Calculated properties

formula & space group & system & functional & remark & result & expt. \\
\hline
MgNi2Al & P4/mmm & +2.25% uniaxial strain along [110] & PBEsol & - & softest optical mode frequency at q = 0 (negative if unstable) 165.7 cm^-1 & - \\
BaSrAuAs & F-43m & - & PET-MAD-S 1.6 (machine-learned potential) & - & softest optical mode frequency at q = 0 (negative if unstable) 64.66 cm^-1; direction-averaged lattice contribution to the thermal conductivity at 300 K 0.900 W/m-K; mean κ_lat of the monoisotopic crystal at T = 300 K 0.900 W/m-K & - \\
antiperovskite K3AuO & - & - & r2SCAN & - & softest optical mode frequency at q = 0 (negative if unstable) 50.26 cm^-1 & - \\
CaZrO3 & R-3c & on the lattice of SrZrO3 & PBEsol & - & softest optical mode frequency at q = 0 (negative if unstable) -130.2 cm^-1; ε∞ (isotropic average) 4.675; orientationally averaged refractive index in the long-wavelength limit 2.162; optical anisotropy Δn (ne − no) -0.046 & unstrained CaZrO3 (orthorhombic perovskite, Pnma): refractive index = 2.05 (at 589 nm, least principal value) \\
fluorite-type PtSn2 & Fm-3m & -1.2% biaxial strain in the (110) plane & r2SCAN & - & softest optical mode frequency at q = 0 (negative if unstable) 125.2 cm^-1 & - \\
HgZn4Se2Te3 & R3m & -1.2% uniaxial strain along [11-20] & r2SCAN & - & softest optical mode frequency at q = 0 (negative if unstable) 17.52 cm^-1 & - \\
B2AsN & P-4m2 & +1.5% biaxial strain in the (001) plane & LDA & - & softest optical mode frequency at q = 0 (negative if unstable) 311.2 cm^-1 & - \\
Ta2Fe & P-3m1 & at 2.5 GPa & SevenNet-l3i5 (machine-learned potential) & - & softest optical mode frequency at q = 0 (negative if unstable) 20.24 cm^-1 & - \\
AgBSe2 & Cc & at 4 GPa & PBEsol & - & softest optical mode frequency at q = 0 (negative if unstable) 48.15 cm^-1 & - \\
WGeSi & P4/mmm & - & PBEsol & - & softest optical mode frequency at q = 0 (negative if unstable) 125.3 cm^-1; ab-plane electron-phonon resistivity at 300 K 27.31 μΩ-cm; c-axis ρe-ph at 300 K 15.48 μΩ-cm; dimensionless electron–phonon coupling λel-ph 0.151; electron mean free path at 300 K 18.99 nm & - \\
MgLa3Y2 & P4/mmm & - & r2SCAN & doubtful: it relaxed to a cell whose proportions differ from the given one's by over 8% & softest optical mode frequency at q = 0 (negative if unstable) 47.70 cm^-1 & - \\
InGaBi2 & P3m1 & - & PET-MAD-S 1.6 (machine-learned potential) & metallic, and in good metals electrons carry most of the heat; the lattice part leaves out scattering by electrons, so may be too high & softest optical mode frequency at q = 0 (negative if unstable) 20.67 cm^-1; direction-averaged lattice contribution to the thermal conductivity at 300 K 6.224 W/m-K; lattice thermal conductivity perpendicular to the c axis at 300 K 6.737 W/m-K; κL along the c axis at 300 K 5.199 W/m-K; mean κ_lat of the monoisotopic crystal at T = 300 K 6.245 W/m-K & - \\